Computed values

HSE06 ΔSCF on r²SCAN+rVV10 geometries gives a surface N atom (bonded to 2 Si, and to Si of the adsorbate; 0.2 Å below the adsorbate-free surface's top heavy atom) beside the adsorbed product of the step SiCl3* → SiCl2* + Cl* (earlier: Si2Cl6 dissociates at its bond to SiCl3; SiCl3 = trichlorosilyl) on adsorbate-free β-Si3N4(0001) (coverage 0.67 per nm²) (remark: its lab check passed, but had no case like this; the surface is metastable, as it has a lower form; the product may have lower forms) a BE(N 1s) relative to E_vac of the surface prior to adsorption (single-line experimental calibration) of 403.59 eV and a N 1s binding energy shift relative to the substrate peak of 0.93 eV.